Simulation summary

| Crystal | Case | Method | Remark | Result |
|---|---|---|---|---|
| amorphous In-Zn oxide (In:Zn = 2:1) | O atom (neighbours In at 2.10 Å (which has 5 O), In at 2.11 Å (3 O), In at 2.29 Å (6 O); 2.41 Å from the defect) at an O vacancy (charge 0; the missing O was bonded to 4 In; nearest metals In at 1.7 Å, In at 2.4 Å, In at 2.5 Å, In at 2.8 Å and Zn at 3.7 Å), 1 eV broadening, energy scale calibrated to ZnO's measured peak | LAK with a full core hole on r2SCAN geometries | such values missed their lab check; a learned potential made the glass; includes a lasting rearrangement of the glass | E_onset (O K-edge, σ = 0.25 Mb) 529.92 eV; O K-edge absorption centroid position in the 528–548 eV window 537.87 eV; photon energy of the 1st of 4 absorption maxima at the oxygen K edge 530.3 eV; energy of the 2nd of 4 peaks in the O K-edge XANES 532.5 eV; O K-edge XANES peak position (peak 3 of 4) 535.6 eV; oxygen K-edge absorption peak energy (4th of 4 peaks) 543.3 eV |
| amorphous In-Ga-Zn-O (In:Ga:Zn = 2:2:1) | O atom (neighbours Ga at 1.85 Å (which has 4 O), Ga at 1.96 Å (5 O), In at 2.09 Å (6 O)), pristine, quenched model 6, 1 eV broadening, energies calibrated against the measured ZnO peak | r2SCAN with a full core hole | such values missed their lab check; a learned potential made the glass | E_onset (O K-edge, σ = 0.25 Mb) 532.41 eV; O K-edge absorption centroid position in the 528–548 eV window 538.83 eV; photon energy of the 1st of 4 absorption maxima at the oxygen K edge 534.0 eV; energy of the 2nd of 4 peaks in the O K-edge XANES 538.5 eV; O K-edge XANES peak position (peak 3 of 4) 540.6 eV; oxygen K-edge absorption peak energy (4th of 4 peaks) 544.3 eV |
| amorphous In-Ga-Zn-O (In:Ga:Zn = 2:3:1) | O atom (neighbours Ga at 1.86 Å (which has 4 O), In at 2.05 Å (5 O), Ga at 2.23 Å (5 O)), pristine, quenched model 6, 1 eV broadening, energies calibrated against the measured ZnO peak | r2SCAN with half a core hole | such values missed their lab check; a learned potential made the glass | E_onset (O K-edge, σ = 0.25 Mb) 531.66 eV; O K-edge absorption centroid position in the 528–548 eV window 538.40 eV; photon energy of the 1st of 3 absorption maxima at the oxygen K edge 534.2 eV; energy of the 2nd of 3 peaks in the O K-edge XANES 536.1 eV; O K-edge XANES peak position (peak 3 of 3) 544.7 eV |
| a-GaZnO (Ga:Zn = 1:1) | O atom (neighbours Ga at 1.89 Å (which has 4 O), Ga at 1.89 Å (4 O), Zn at 2.09 Å (5 O), Zn at 2.16 Å (4 O)), pristine, quenched model 5, 1 eV broadening, energies calibrated against the measured ZnO peak | r2SCAN with half a core hole | such values missed their lab check; a learned potential made the glass | E_onset (O K-edge, σ = 0.25 Mb) 533.16 eV; O K-edge absorption centroid position in the 528–548 eV window 538.96 eV; photon energy of the 1st of 2 absorption maxima at the oxygen K edge 535.8 eV; energy of the 2nd of 2 peaks in the O K-edge XANES 543.9 eV |
| amorphous In-Ga-Zn oxide (In:Ga:Zn = 3:1:2) | O atom (neighbours Zn at 1.91 Å (which has 4 O), In at 2.04 Å (5 O), In at 2.11 Å (5 O)), defect-free, quenched sample 5, 1 eV broadening, energy scale calibrated to ZnO's measured peak | LAK with a full core hole on r2SCAN geometries | such values missed their lab check; a learned potential made the glass | E_onset (O K-edge, σ = 0.25 Mb) 531.38 eV; O K-edge absorption centroid position in the 528–548 eV window 538.49 eV; photon energy of the 1st of 3 absorption maxima at the oxygen K edge 532.9 eV; energy of the 2nd of 3 peaks in the O K-edge XANES 537.5 eV; O K-edge XANES peak position (peak 3 of 3) 543.1 eV |
| a-GaZnO (Ga:Zn = 1:5) | O atom (of a hydroxyl; neighbours Zn at 1.99 Å (which has 4 O), Zn at 2.09 Å (4 O), Zn at 2.10 Å (4 O); H at 0.968 Å; 0.97 Å from the defect) at interstitial H (charge +1; as a hydroxyl; nearest metals Zn at 2.4 Å, Zn at 2.6 Å, Zn at 2.6 Å, Zn at 3.0 Å and Ga at 3.0 Å), smeared by 1 eV, energy axis anchored to the peak position measured for ZnO | r2SCAN with half a core hole | such values missed their lab check; a learned potential made the glass | E_onset (O K-edge, σ = 0.25 Mb) 534.09 eV; O K-edge absorption centroid position in the 528–548 eV window 539.95 eV; photon energy of the 1st of 2 absorption maxima at the oxygen K edge 539.0 eV; energy of the 2nd of 2 peaks in the O K-edge XANES 547.1 eV |
| a-InGaO (In:Ga = 1:1) | random O atom, defects: none | LAK with a full core hole on r2SCAN geometries | such values missed their lab check; a learned potential made the glass | O K-edge XAS onset energy averaged over the 7 sites coordinated by 3 In (at a cross section of 0.25 Mb, broadened by 1 eV, aligned to the experimental ZnO peak) 531.38 eV; onset energy of oxygen K-shell absorption (0.25 Mb crossing, 1 eV spectral broadening, calibrated with the measured ZnO peak, average of the 6 atoms with bonds to 3 In and 1 Ga) 532.07 eV; O K-edge XAS onset energy averaged over the 3 sites coordinated by 4 In (at a cross section of 0.25 Mb, broadened by 1 eV, aligned to the experimental ZnO peak) 531.74 eV; onset energy of oxygen K-shell absorption (0.25 Mb crossing, 1 eV spectral broadening, calibrated with the measured ZnO peak, average of the 17 atoms with bonds to 1 In and 2 Ga) 532.30 eV; E_centroid (O K-edge XAS, 528–548 eV, 1 eV broadening, calibrated to expt. ZnO peak, avg. of 64 sites) 538.52 eV; O K-edge absorption centroid (528–548 eV, 1 eV broadening, calibrated to the measured ZnO peak, minimum over 64 sites) 537.81 eV |
| amorphous InGaZnO4 with a low mass density of 5.24 g cm⁻³ | O atom (neighbours Ga at 1.89 Å (which has 4 O), In at 2.25 Å (5 O), In at 2.29 Å (5 O), In at 2.36 Å (5 O); 2.66 Å from the defect) at an O vacancy (charge +2; the missing O was bonded to 1 In, 1 Ga and 1 Zn; nearest metals In at 2.2 Å, Zn at 2.7 Å, Ga at 2.8 Å, Zn at 3.0 Å and Zn at 3.2 Å), smeared by 1 eV, energy axis anchored to the peak position measured for ZnO | r2SCAN with a full core hole | such values missed their lab check; a learned potential made the glass | E_onset (O K-edge, σ = 0.25 Mb) 531.29 eV; O K-edge absorption centroid position in the 528–548 eV window 538.40 eV; photon energy of the 1st of 4 absorption maxima at the oxygen K edge 532.3 eV; energy of the 2nd of 4 peaks in the O K-edge XANES 536.3 eV; O K-edge XANES peak position (peak 3 of 4) 539.7 eV; oxygen K-edge absorption peak energy (4th of 4 peaks) 543.3 eV |
| amorphous In2O3 | O atom (neighbours In at 2.10 Å (which has 6 O), In at 2.24 Å (6 O), In at 2.31 Å (6 O), In at 2.31 Å (6 O)), defect-free, quenched sample 5, 1 eV broadening, energy scale calibrated to ZnO's measured peak | LAK with a full core hole on r2SCAN geometries | such values missed their lab check; a learned potential made the glass | E_onset (O K-edge, σ = 0.25 Mb) 531.54 eV; O K-edge absorption centroid position in the 528–548 eV window 538.03 eV; photon energy of the 1st of 2 absorption maxima at the oxygen K edge 533.7 eV; energy of the 2nd of 2 peaks in the O K-edge XANES 536.7 eV |
| amorphous In-Ga-Zn-O (In:Ga:Zn = 1:4:1) | O atom (neighbours Ga at 1.86 Å (which has 5 O), Ga at 1.88 Å (5 O), Ga at 1.91 Å (5 O)), pristine, quenched model 7, 1 eV broadening, energies calibrated against the measured ZnO peak | r2SCAN with half a core hole | such values missed their lab check; a learned potential made the glass | E_onset (O K-edge, σ = 0.25 Mb) 532.90 eV; O K-edge absorption centroid position in the 528–548 eV window 539.52 eV; O K-edge XAS peak position (only peak) 535.7 eV |
| amorphous In-Ga-Zn-O (In:Ga:Zn = 5:1:6) | O atom (neighbours Zn at 1.88 Å (which has 3 O), Zn at 1.95 Å (5 O), Zn at 2.03 Å (4 O), In at 2.18 Å (5 O)), pristine, quenched model 5, 1 eV broadening, energies calibrated against the measured ZnO peak | r2SCAN with a full core hole | such values missed their lab check; a learned potential made the glass | E_onset (O K-edge, σ = 0.25 Mb) 531.57 eV; O K-edge absorption centroid position in the 528–548 eV window 538.85 eV; photon energy of the 1st of 5 absorption maxima at the oxygen K edge 532.7 eV; energy of the 2nd of 5 peaks in the O K-edge XANES 536.6 eV; O K-edge XANES peak position (peak 3 of 5) 538.7 eV; oxygen K-edge absorption peak energy (4th of 5 peaks) 542.7 eV |
| a-GaZnO (Ga:Zn = 1:2) | O atom (neighbours Ga at 1.86 Å (which has 4 O), Zn at 1.93 Å (4 O), Zn at 1.95 Å (4 O)), pristine, quenched model 4, 1 eV broadening, energies calibrated against the measured ZnO peak | r2SCAN with a full core hole | such values missed their lab check; a learned potential made the glass | E_onset (O K-edge, σ = 0.25 Mb) 532.31 eV; O K-edge absorption centroid position in the 528–548 eV window 538.52 eV; photon energy of the 1st of 3 absorption maxima at the oxygen K edge 534.0 eV; energy of the 2nd of 3 peaks in the O K-edge XANES 537.8 eV; O K-edge XANES peak position (peak 3 of 3) 543.2 eV |
| amorphous In-Ga-Zn-O (In:Ga:Zn = 10:1:1) | random O atom, defects: none | LAK with a full core hole on r2SCAN geometries | such values missed their lab check; a learned potential made the glass | O K-edge XAS onset energy averaged over the 14 sites coordinated by 3 In (at a cross section of 0.25 Mb, broadened by 1 eV, aligned to the experimental ZnO peak) 531.15 eV; onset energy of oxygen K-shell absorption (0.25 Mb crossing, 1 eV spectral broadening, calibrated with the measured ZnO peak, average of the 7 atoms with bonds to 3 In and 1 Ga) 531.93 eV; onset energy of oxygen K-shell absorption (0.25 Mb crossing, 1 eV spectral broadening, calibrated with the measured ZnO peak, average of the 6 atoms with bonds to 3 In and 1 Zn) 531.58 eV; O K-edge XAS onset energy averaged over the 19 sites coordinated by 4 In (at a cross section of 0.25 Mb, broadened by 1 eV, aligned to the experimental ZnO peak) 531.48 eV; E_centroid (O K-edge XAS, 528–548 eV, 1 eV broadening, calibrated to expt. ZnO peak, avg. of 56 sites) 538.29 eV; O K-edge absorption centroid (528–548 eV, 1 eV broadening, calibrated to the measured ZnO peak, minimum over 56 sites) 537.77 eV |
| a-InZnO (In:Zn = 1:5) | O atom (neighbours Zn at 1.91 Å (which has 4 O), Zn at 2.00 Å (4 O), Zn at 2.01 Å (4 O), Zn at 2.05 Å (4 O)), pristine, quenched model 2, 1 eV broadening, energies calibrated against the measured ZnO peak | r2SCAN with half a core hole | such values missed their lab check; a learned potential made the glass | E_onset (O K-edge, σ = 0.25 Mb) 531.57 eV; O K-edge absorption centroid position in the 528–548 eV window 539.06 eV; photon energy of the 1st of 3 absorption maxima at the oxygen K edge 534.7 eV; energy of the 2nd of 3 peaks in the O K-edge XANES 536.7 eV; O K-edge XANES peak position (peak 3 of 3) 543.8 eV |
| a-InZnO (In:Zn = 1:3) | O atom (of a hydroxyl; neighbours Zn at 2.04 Å (which has 4 O), Zn at 2.07 Å (4 O), In at 2.31 Å (6 O); H at 1.005 Å; 1.01 Å from the defect) at interstitial H (charge +1; as a hydroxyl; nearest metals Zn at 2.2 Å, Zn at 2.5 Å, In at 2.7 Å, In at 2.8 Å and Zn at 2.8 Å), smeared by 1 eV, energy axis anchored to the peak position measured for ZnO | LAK with a full core hole on r2SCAN geometries | such values missed their lab check; a learned potential made the glass | E_onset (O K-edge, σ = 0.25 Mb) 533.29 eV; O K-edge absorption centroid position in the 528–548 eV window 539.36 eV; O K-edge XAS peak position (only peak) 539.3 eV |
| a-InZnO (In:Zn = 5:1) | O atom (neighbours In at 2.07 Å (which has 5 O), In at 2.10 Å (5 O), In at 2.12 Å (6 O), Zn at 2.19 Å (4 O)), pristine, quenched model 4, 1 eV broadening, energies calibrated against the measured ZnO peak | LAK with a full core hole on r2SCAN geometries | such values missed their lab check; a learned potential made the glass | E_onset (O K-edge, σ = 0.25 Mb) 531.79 eV; O K-edge absorption centroid position in the 528–548 eV window 538.58 eV; photon energy of the 1st of 2 absorption maxima at the oxygen K edge 533.7 eV; energy of the 2nd of 2 peaks in the O K-edge XANES 539.3 eV |